DFT results

At the MACE-MPA-0 (machine-learned potential) level, Ti2MnPt2CuGa2 [P-4m2] shows a c44 of 65.80 GPa, a Poisson's ratio νH in the Hill approximation of 0.364, a longitudinal wave velocity of the polycrystalline aggregate of 4.428 km s⁻¹, a transverse elastic wave velocity in the polycrystal of 2.046 km s⁻¹ and a θD from the mean sound velocity of 281.4 K. At the HSE06+D3 level, TiSn₃SSe₇ [P3m1] (+0.75% biaxial strain in the (0001) plane) shows a perpendicular strain ε⊥ along the (0001) normal of -0.457 %. According to SevenNet-0 (machine-learned potential), SnTiH6 [Fm-3m] has a V/N of 12.7 A^3/atom. According to r2SCAN+rVV10, SnPtS₃Se [Pm] has a cell length a of 5.665 Å, a lattice constant b of 3.659 Å, a c of 6.297 Å, a crystal density of 6.220 g/cc, a mean NN distance of 2.442 Å and a ∠(a, c) of the conventional cell of 90.14 degrees. At the GGA-PBEsol level, GaCu2Ag [P4/mmm] (on the lattice of AuCu2Ag) shows a c13 of 105.2 GPa, a c33 of 117.2 GPa, a c44 of 62.61 GPa, a Poisson's ratio νH in the Hill approximation of 0.381, a longitudinal wave velocity of the polycrystalline aggregate of 4.015 km s⁻¹ and a transverse elastic wave velocity in the polycrystal of 1.763 km s⁻¹. According to r²SCAN, RbKLi₂Cd₂Te₄ [C222] has a bulk elastic modulus of 20 GPa. According to DFT-LDA, Rn [P6₃/mmc] has a calculated bandgap energy of 4.37 eV. According to HSE, NaLa2TaO6 [P21/c] (+3% shear strain between [010] and [001]) has a calculated Eg^dir of 5.856 eV, an E(ε) − E(0) of 2.586 meV atom⁻¹ and a stress in shear of 1.969 GPa.